Task: estimate the LDA result for AgCs₂F₄ (space group #139).
Answer: enthalpy of formation -2.3 eV per atom

Task: estimate the r²SCAN+rVV10+SOC result for Al₄YMg (space group #164) (remark: doubtful: it includes the strain energy of another functional's geometry).
Answer: enthalpy of formation -0.3 eV per atom

Task: estimate the AM05 result for La3BiO3 (space group C2/m) (remark: doubtful: it includes the strain energy of another functional's geometry).
Answer: enthalpy of formation -2.8 eV per atom

Q: What does r²SCAN give for Mg4ZnSTeSe3 (space group P1)?
A: The enthalpy of formation is -1.3 eV per atom.

Task: estimate the AM05 result for Zr2CoPt (space group Pmc21) (remark: doubtful: it includes the strain energy of another functional's geometry).
Answer: enthalpy of formation -0.7 eV per atom

Q: What does PBEsol give for SrFeO6I (space group P312) (remark: not the ground state)?
A: The enthalpy of formation is -1.4 eV per atom.

Task: estimate the PET-OMat-S (machine-learned potential) result for Al₄In₈P₆Sb₅As (space group #8).
Answer: enthalpy of formation -0.2 eV per atom

Q: What does r²SCAN give for SnIn₂CdP₄ (space group #121)?
A: The enthalpy of formation is -0.3 eV per atom.

Task: estimate the r²SCAN result for CaLa2Cu2O6 (space group I4/mmm).
Answer: enthalpy of formation -2.5 eV per atom

Task: estimate the PBEsol result for Ca2YGa6 (space group P6/mmm).
Answer: enthalpy of formation -0.5 eV per atom

Q: What does r²SCAN+D3(BJ)-ATM give for VSnO4 (space group I41md)?
A: The enthalpy of formation is -2.2 eV per atom.

Q: What does rev-vdW-DF2 give for Zr₂S₃OI₄ (space group #1)?
A: The enthalpy of formation is -1.4 eV per atom.

Q: What does PBEsol give for W₅V₃ (space group #229)?
A: The enthalpy of formation is -0.1 eV per atom.

Task: estimate the r²SCAN result for SrBa₃Sb₄O₁₄ (space group #38).
Answer: enthalpy of formation -2.2 eV per atom

Task: estimate the BLYP result for Al₂Ga₅Sb₇ (space group #119) (remark: doubtful: it includes the strain energy of another functional's geometry).
Answer: enthalpy of formation -0.2 eV per atom

Task: estimate the r²SCAN+rVV10 result for GaCo₃Ti₂ (space group #164) (remark: doubtful: it includes the strain energy of another functional's geometry).
Answer: enthalpy of formation -0.5 eV per atom